According to MACE-MPA-0 (machine-learned potential), Sb2Ti4O11 (space group C2/m) has a lowest optical phonon frequency at Γ (imaginary shown as negative) of -113.7 cm^-1.